* MgPt4Zn3 [I4/mmm], Cd substituting for Zn (next to 4 Mg and 8 Pt), 1 in 15: DFT (PBEsol) density of states within about 0.4 eV of the Fermi level 0.235 states/eV per atom
* RhPd4Ni4 [I4/mmm], (110) surface, 5.6 Å film: r2SCAN meta-GGA surface energy 1.75 J/m2
* VMo<sub>2</sub>C<sub>2</sub>(11-20) surface [#166], film thickness 10.3 Å: r2SCAN+SOC work function 4.12 eV
* orthorhombic BeSiN<sub>2</sub> [#33], point defect Na<sub>Si</sub>, 1 out of 8: r2SCAN+D3(BJ) substitution energy 9.43 eV
* Mg<sub>2</sub>ZnS<sub>2</sub>Se(100) surface [#36], film thickness 17.9 Å: DFT (PBEsol) ionization potential 6.00 eV
* In<sub>5</sub>Sn<sub>6</sub>(110) surface [#12], film thickness 10.8 Å: HSE06 hybrid DFT calculated band gap 0.00 eV
* Bi<sub>2</sub>SbAs<sub>5</sub>Te<sub>6</sub> [#6]: revTPSS (remark: doubtful: it includes the strain energy of another functional's geometry) energy of mixing from Bi3As5Te6 and Sb3As5Te6 in the Pm structure -1.738 meV/atom
* LaH<sub>2</sub>Cl, neutral point defect V<sub>Cl</sub> in a sheet, 72 atoms per supercell: HSE12s calculated widest gap near the Fermi level 1.993 eV, calculated gap between filled and empty levels 0.994 eV, net spin moment of the cell 1 μB, largest spin moment on one atom 0.047 μB
* Y<sub>2</sub>CoZn(110) surface [#225], film thickness 7.2 Å: HSE06 hybrid DFT (remark: doubtful: it includes the strain energy of another functional's geometry) surface energy 1.24 J/m2
* Mo<sub>3</sub>S<sub>5</sub>Te [#8], two-dimensional (2D) nanosheet, layer count 1: HSE06+D3 cleavage energy 0.35 J/m2
* MgWRh<sub>2</sub>(110) surface [#123], film thickness 8.1 Å: r2SCAN meta-GGA calculated band gap 0.00 eV
* CuZn2P2O8 [P-1], (001) surface, 18.4 Å film: r2SCAN meta-GGA magnetic moment 0.08 μB/atom
* Ti<sub>3</sub>Nb<sub>2</sub>C<sub>2</sub>N<sub>3</sub> [#139]: rev-vdW-DF2 calculated band gap 0.00 eV
* AlB2-type HfB<sub>2</sub>(11-20) surface, film thickness 10.9 Å: r2SCAN+rVV10 (remark: doubtful: it includes the strain energy of another functional's geometry) surface energy 4.10 J/m2
* YTlP<sub>2</sub>Se<sub>6</sub> [#4], neutral point defect V<sub>Se</sub> (site 5 of 6), 40-atom supercell, elemental reference states: HSE06 hybrid DFT (remark: doubtful: it includes the strain energy of another functional's geometry) formation energy 1.26 eV
* Rb<sub>2</sub>MnHgCl<sub>6</sub> [#148]: HSE06 hybrid DFT (remark: not the ground state) magnetic moment 0.50 μB/atom